Computed values

compound	space group	theory	E_f [eV/atom]
SnIr2AsSe2	Pm	r²SCAN+rVV10	-0.46
Br3GeIn	R3c	r²SCAN+rVV10	-0.61
Cu2Ge2Y	I4/mmm	r²SCAN	-0.55
GaLaNi4	P-6m2	r²SCAN	-0.37
InNiPPt4	P4/mmm	r²SCAN	-0.45
CaS3Sn2	P-3m1	r²SCAN	-1.04
AlO4Re	P2/c	r²SCAN	-2.30
Li2AuTiN3	C2/m	r²SCAN+D4	-0.86